Computed values

Compound	Space group	System	Theory	Remark	Result	lab value
ordered NaZnP0.5As0.5	P-6m2, no. 187	-	MS2	-	computed direct gap E_g,dir 1.057 eV	-
Ca4Po3Te	Pm-3m, no. 221	+1.2% biaxial strain in the (001) plane	PBEsol	-	computed direct gap E_g,dir 1.298 eV	-
yttrium scandate (YScO3)	P2_1/m, no. 11	on the lattice of LaScO3	HSE06	-	computed direct gap E_g,dir 4.943 eV	-
ordered Sn0.1Si0.3Ge0.6	Cm, no. 8	+1.12% shear strain between [010] and [100]	HSE06	-	computed direct gap E_g,dir 1.207 eV; E_strain 0.391 meV per atom; shear stress component 0.485 GPa	-
PbTi2O5	Pmmn	on the lattice of CaTi2O5	DSH	-	computed direct gap E_g,dir 4.449 eV	-
Si3GeSn2	P3m1, no. 156	-2.25% biaxial strain in the (0001) plane	LDA	doubtful: the gap is so narrow that the bands may be crossed or inverted	computed direct gap E_g,dir 0.046 eV	-
GaBNP	Pmc2_1, no. 26	-3.6% uniaxial strain along [100]	PBEsol+D3	-	computed direct gap E_g,dir 0.415 eV	-
AgCuGa2S2Te2	C2, no. 5	-	optPBE-vdW	-	computed direct gap E_g,dir 0.226 eV	-
Cu2S3	Fdd2, no. 43	-	mBJ	-	computed direct gap E_g,dir 1.032 eV	-
ordered ZnS0.5Se0.5	R3m, no. 160	-	LDA	-	computed direct gap E_g,dir 1.391 eV	-
BaSrAgBi	F-43m, no. 216	on the lattice of BaCaAgBi	r2SCAN	-	computed direct gap E_g,dir 0.705 eV	-
ordered In0.8Al0.2Sb	I-4, no. 82	-	HSE06	-	computed direct gap E_g,dir 0.651 eV	-
ordered Cd0.4Hg0.4Zn0.2Te	R3m, no. 160	-	evGW@r²SCAN	-	computed direct gap E_g,dir 0.929 eV	-
MgAl2Te4	P-42m, no. 111	-	r2SCAN	-	computed direct gap E_g,dir 2.037 eV	-
TeOH2	Pca2_1, no. 29	-	HSE06+D3(BJ)	-	computed direct gap E_g,dir 2.045 eV	-
Zr2Pt2GaSb	I-42d, no. 122	-	HSE06	-	computed direct gap E_g,dir 1.429 eV	-
ordered Mg0.25Zn0.75S0.5Se0.5	R3m, no. 160	-0.5% uniaxial strain along [0001]	LDA	-	computed direct gap E_g,dir 1.331 eV	-
ordered AlP0.4As0.6	Cm, no. 8	-	HISS	-	computed direct gap E_g,dir 2.849 eV	-
ordered Al0.25Ga0.75OF	P3m1, no. 156	-	DD-RSH-CAM	-	computed direct gap E_g,dir 7.316 eV	-
LiAuH2	R-3m, no. 166	-1% uniaxial strain along [11-20]	HSE06	-	computed direct gap E_g,dir 1.179 eV; E_strain 0.159 meV per atom; uniaxial tensile stress (negative in compression) -0.469 GPa	-
ordered GaP0.8As0.2	Imm2, no. 44	-	HSE06	-	computed direct gap E_g,dir 2.285 eV	GaP0.8As0.2 (alloy, F-43m): smallest direct gap 2.44 eV (polycrystal, 1e+17 carriers per cm³, 300 K, electroreflectance)
ZrTiSnS6	P3m1, no. 156	-	r²SCAN+D3(BJ)	-	computed direct gap E_g,dir 0.771 eV	-
Hf3ZrS8	P-3m1	-	DD-PBE0	-	computed direct gap E_g,dir 1.864 eV	-
Ag2CdI4	I-42m	-	B3LYP+SOC	-	computed direct gap E_g,dir 2.865 eV	-